Calculated properties

When Sn2Ge2Si3 (R3m) is calculated with MS2 (remark: doubtful: it includes the strain energy of another functional's geometry), the formation energy is 0.1 eV per atom.
When Ca3 N1 P2 Sc1 (Immm, No. 71) is calculated with r2SCAN, the density is 2.757 g/cm³, the mean distance to the nearest neighbour is 2.498 Å, the lattice constant a is 4.337 Å, the lattice constant b is 4.511 Å, the lattice constant c is 14.85 Å and the mean distance from the Sc site to its 2 nearest neighbours is 2.168 Å.
We ran PBEsol on Ni1 Pb1 Ti1 (Cmcm, No. 63) (remark: doubtful: the average over energy may be far from the value at the Fermi level itself, and can even change the other way) and found that its density of states within about 0.4 eV of the Fermi level is 0.892 states/eV per atom.
We ran rVV10 on C8H18N2S4 (C2/m) and found that its electron effective mass is 1.59 electron masses.
We ran SevenNet-l3i5 (machine-learned potential) on Cl1 Er1 La2 O4 (P4/mmm, No. 123) (remark: not the ground state) and found that its formation energy is -3.3 eV per atom.
We ran r2SCAN on Au2 C1 Ta2 (R-3m, No. 166) and found that its density is 16.59 g/cm³, its mean distance to the nearest neighbour is 2.440 Å, its lattice constant a is 3.130 Å, its lattice constant c is 27.18 Å and its mean distance from the Ta site to its 3 nearest neighbours is 2.183 Å.
When C2 Ta1 Ti3 V2 (Pmm2, No. 25) is calculated with PET-OMat-S (machine-learned potential), the volume is 14 Å³ per atom.
When calcium difluoride (Fm-3m, No. 225) is calculated with HSE06, the calculated band gap is 9.3 eV. As measured, it has a band gap of 12.2 eV (fluorite, low temperature).
When Al1 Co1 Mn1 Pt1 (F-43m, No. 216) ((110) biaxial strain, ε = +1%) is calculated with PBEsol, the orbital moment of the most magnetic element is 0.028 μB, the energy relative to the unstrained cell is 2.816 meV/atom and the mean in-plane stress, positive in tension is 3.516 GPa.
We ran HSE06 on Bi1 Ca2 Ir1 O6 (P-1, No. 2) (with the lattice vectors of Sr2IrBiO6) and found that its magnetic moment is 0.2 μB per atom.
When B1 Gd1 Pd3 (Pm-3m, No. 221) is calculated with AM05, the density of states within about 0.2 eV of the Fermi level is 0.753 states/eV per atom and the spin polarisation near the Fermi level is -11.31 %.
When Co1 Ni1 P1 (P4/nmm, No. 129) ((100) biaxial strain, ε = +3%) is calculated with WC (remark: doubtful: the average over energy may be far from the value at the Fermi level itself, and can even change the other way), the density of states within about 0.2 eV of the Fermi level is 0.267 states/eV per atom.
When C5H6N2O4 (P-1, No. 2) is calculated with HSE06+D3, the calculated smallest direct gap is 4.998 eV.
We ran PET-OMat-S (machine-learned potential) on Ba2 Pt4 Si3 Ta1 (P-4m2, No. 115) (remark: without LO-TO splitting) and found that its highest zone-center phonon is 263 cm⁻¹.
We ran r2SCAN on Cd1 O10 V4 (C2/m, No. 12) and found that its magnetic moment is 0.1 μB per atom.
When In1 La1 N8 Sc6 (C2/m, No. 12) is calculated with rSCAN, the volume is 13 Å³ per atom.